Computed values

N12 predicts that the Cl_i⁰ defect in CsCu2Cl2I in P21/m, no. 11 (24-atom host supercell, chemical potentials taken from the elemental phases) (remark: doubtful: it includes the strain energy of another functional's geometry) has a defect formation enthalpy ΔH_f of 0.34 eV.

hybrid DFT (HSE06) gives Ga substituting for B (9-fold site) in HfNb2B4 in Immm (1 in 20) a density of electronic states g(E) within roughly 0.4 eV on either side of the Fermi level of 0.149 states/eV per atom.

rVV10 predicts that a neutral Se vacancy (site 2 of 3) in TaWSe3Te in Imm2 (24-atom cell) has a density of electronic states g(E) within roughly 0.4 eV on either side of the Fermi level of 0.478 states/eV per atom.

DFT (r2SCAN) gives RhCo8S8 in I4/mmm, no. 139 a lattice parameter a of 6.937 Å and a lattice constant c of 9.809 Å.